a film of Pm-3m YbHg(110) on C2/c Y2MoO6(100) was studied in r²SCAN+rVV10 with HSE06 band edges (remark: this method failed a lab check: a barrier's change between two metals on one substrate), where its Ec − EF at the interface equals 0.39 eV and its EF − Ev at the interface equals 2.94 eV.

a Mo3S4/SiGe(110) Schottky junction was studied in DFT-r2SCAN, where its areal energy density of the interface equals 0.66 J m-2.

a Ni2P/ZnO(10-10) Schottky junction was studied in r²SCAN with HSE06 band edges (remark: this method failed its lab check), where its Ec − EF at the interface equals 0.27 eV and its EF − Ev at the interface equals 2.23 eV.

Within r²SCAN+rVV10, R3m MoS2(0001) on P42/m La2Pd2O5(110) is found to have an ideal work of separation of 0.66 J m-2, a d_min (film–substrate) of 2.77 Å and a dipole-induced potential shift at the interface of 1.15 eV.

a film of BaTi on amorphous ZrO2 was studied in DFT-r2SCAN (remark: a learned potential made the glass), where its vacuum WF of the gate electrode with the dielectric removed equals 2.564 eV and its work of separation W_sep without relaxation equals 3.553 J m-2.

P6_3/mmc InGaO3(11-20) with a Fm-3m LiI(100) overlayer was studied in r²SCAN+rVV10 with HSE06 band edges, where its valence band offset (LiI relative to InGaO3) equals 1.34 eV and its conduction band offset (LiI relative to InGaO3) equals 3.01 eV.

a Fm-3m HgF2(111)/P6_3/mmc InGaO3(0001) stack was studied in r²SCAN+rVV10, where its ideal work of separation equals 1.28 J m-2, its d_min (film–substrate) equals 1.84 Å and its dipole-induced potential shift at the interface equals -0.22 eV.

Within r²SCAN+rVV10 with HSE06 band edges, the YF3(001)/CoAl(110) interface is found to have an Ec − EF at the interface of 3.84 eV.

a Pm-3m ScF3(100)/I-42m Cu2CdSnS4(001) stack was studied in r²SCAN+rVV10, where its ideal work of separation equals 0.35 J m-2, its d_min (film–substrate) equals 2.27 Å and its dipole-induced potential shift at the interface equals 0.03 eV.

Within HSE06 with spin–orbit coupling, GaN/In0.125Al0.1875Ga0.6875N on GaN(10−10) is found to have a conduction band offset (In0.125Al0.1875Ga0.6875N relative to GaN) of -0.127 eV, a calculated band gap of GaN of 3.222 eV and a calculated band gap of In0.125Al0.1875Ga0.6875N of 3.024 eV.

Within HSE06 with spin–orbit coupling, the junction between AlGaSb (Al content 62.5%) and InAs (substrate: InAs0.8125Sb0.1875(001)) is found to have a conduction band offset (InAs relative to Al0.625Ga0.375Sb) of -1.388 eV, a valence band offset (Al0.625Ga0.375Sb relative to InAs) of 0.275 eV, a calculated band gap of Al0.625Ga0.375Sb of 1.281 eV and a calculated band gap of InAs of 0.169 eV.

Zr in place of Ni at the interface of NiSi(001) on Si(001) (1.12×10¹⁴ per cm²) was studied in DFT-HSE06 (remark: another sort of site lies lower; the contact is strongly strained; an idealized interface; the same calculation in r2SCAN failed its lab check), where its relative energy (substituting for Ni in atomic layer 3 of NiSi, vs. main interface site) equals 0.00 eV and its E(Ni site, bulk NiSi) − E(main interface site) equals 2.63 eV.

F-43m ZnSe(110) with a Pm-3m ScF3(110) overlayer was studied in r²SCAN+rVV10 with HSE06 band edges, where its valence band offset (ScF3 relative to ZnSe) equals -5.10 eV and its conduction band offset (ScF3 relative to ZnSe) equals 1.35 eV.

Within r²SCAN with hybrid band edges, the amorphous Al0.9Pr0.1O1.5/4H-SiC heterojunction (remark: a learned potential made the glass; 4f levels left out) is found to have a valence band offset (4H-SiC relative to Al0.9Pr0.1O1.5) of 2.968 eV.

Within r²SCAN+rVV10, Im-3m Fe(110) on P6/mmm NbAu2(11-20) is found to have an ideal work of separation of 4.59 J m-2, a d_min (film–substrate) of 2.64 Å and a work function difference (Fe minus NbAu2) of -0.02 eV.

Within r²SCAN+rVV10 with HSE06 band edges, Imma Zn2SnO4(010) [spinel (110)] with an I-42d SiO2(100) overlayer is found to have a valence band offset (SiO2 relative to Zn2SnO4) of -1.06 eV and a conduction band offset (SiO2 relative to Zn2SnO4) of 3.95 eV.

I4/mmm Ba2ZrO4(001) on R-3m RbHoS2(0001) was studied in r²SCAN+rVV10, where its ideal work of separation equals 0.26 J m-2, its d_min (film–substrate) equals 2.74 Å and its dipole-induced potential shift at the interface equals 0.31 eV.

Within r²SCAN+rVV10 with HSE06 band edges, Fm-3m K2PdCl6(111) with a P-3m1 BaMg2As2(0001) overlayer is found to have a valence band offset (BaMg2As2 relative to K2PdCl6) of 1.62 eV and a conduction band offset (BaMg2As2 relative to K2PdCl6) of 1.06 eV.

a TiAl3/Si(001) Schottky junction was studied in DFT-r2SCAN, where its areal energy density of the interface equals 0.89 J m-2.

Within r²SCAN+rVV10, a P6_3/mmc C(0001)/C2/m In2Si2O7(110) stack is found to have a d_min (film–substrate) of 2.94 Å and a dipole-induced potential shift at the interface of -0.52 eV.

Within r²SCAN with HSE06 band edges, crystalline Cu3Pd on amorphous Al2O3 with 7 O/nm² between them (remark: a learned potential made the glass; doubtful) is found to have an EF − Ev at the interface of 1.975 eV.

Within r²SCAN+rVV10, a Fm-3m NiSi2(111)/Pnma SrZnO2(001) stack is found to have a d_min (film–substrate) of 1.75 Å and a dipole-induced potential shift at the interface of 2.22 eV.

a Fm-3m CoSi2(111)/R-3m RbLuSe2(10-14) stack was studied in r²SCAN+rVV10 (remark: this method failed a lab check: work of separation), where its ideal work of separation equals 0.69 J m-2.

P-3m1 La2O2S(01-11) on C2/c BiVO4(11-1) was studied in r²SCAN+rVV10 with HSE06 band edges, where its valence band offset (La2O2S relative to BiVO4) equals 0.80 eV and its conduction band offset (La2O2S relative to BiVO4) equals 1.74 eV.

Within r²SCAN+rVV10 with HSE06 band edges, a film of Fm-3m PtIn2(110) on Pnma AlO2H(100) (remark: this method failed a lab check: a barrier's change between two metals on one substrate) is found to have an Ec − EF at the interface of 4.03 eV and an EF − Ev at the interface of 3.82 eV.

Within r²SCAN+rVV10, an I-42d CdSnAs2(101)/I-42d AgGaTe2(101) stack, fit 2 is found to have a work of separation W_sep of 0.62 J m-2, a closest approach of atoms across the junction of 2.41 Å and a dipole-induced energy shift at the interface of 0.08 eV.

Within r²SCAN+rVV10, the Sr-terminated SrHfO3(101)/Mg(0001) interface is found to have a vertical distance across the interface of 2.67 Å.

Within r²SCAN+rVV10, a Pm-3m HoHg(100)/P4/nmm ZrSiSe(001) stack is found to have an ideal work of separation of 2.35 J m-2, a d_min (film–substrate) of 2.84 Å and a work function difference (HoHg minus ZrSiSe) of -1.48 eV.

a PdGe/SiGe(001) Schottky junction was studied in DFT-r2SCAN, where its areal energy density of the interface equals 0.94 J m-2.

the MoO2(010)/Al(111) interface was studied in r²SCAN+rVV10 (remark: this method failed its lab check), where its ideal work of separation equals 2.18 J m-2, its work of adhesion (limited to the metal's work of cohesion) equals 2.06 J m-2 and its wetting angle equals 0 °.

the junction between Al0.5625Ga0.4375As0.0625Sb0.9375 and AlGaSb (Al content 31.25%) (substrate: AlAs0.0625Sb0.9375(001)) was studied in HSE06 with spin–orbit coupling, where its conduction band offset (Al0.3125Ga0.6875Sb relative to Al0.5625Ga0.4375As0.0625Sb0.9375) equals -0.163 eV, its valence band offset (Al0.5625Ga0.4375As0.0625Sb0.9375 relative to Al0.3125Ga0.6875Sb) equals -0.131 eV, its calculated band gap of Al0.5625Ga0.4375As0.0625Sb0.9375 equals 1.243 eV and its calculated band gap of Al0.3125Ga0.6875Sb equals 0.949 eV.

In the lab, GaSb (F-43m) shows an electronic permittivity of 14.4 (optical dielectric constant). gallium(III) antimonide (GaSb) (F-43m, No. 216) was studied in DFT-r2SCAN (remark: a coarse k-mesh leaves it low), where its high-frequency dielectric constant equals 13.8.